Computed values

PBE0 gives a hydrogen interstitial defect neighboring a carbon substitutional on oxygen in m-HfO2 a pair binding energy (> 0 is attractive) for (C_O–H_i)[3+] from C_O[2+] + H_i[+] of 1.05 eV, a pair binding energy (> 0 is attractive) for (C_O–H_i)[+] from C_O[0] + H_i[+] of 1.86 eV, a pair binding energy (> 0 is attractive) for (C_O–H_i)[-] from C_O[2-] + H_i[+] of 1.93 eV and a pair binding energy (> 0 is attractive) for (C_O–H_i)[3-] from C_O[2-] + H_i[-] of -0.19 eV.